First-principles data

With GGA-PBEsol, we obtain for rhombohedral Hf4C3N (R-3m) an average volume per atom of 12 A^3/atom.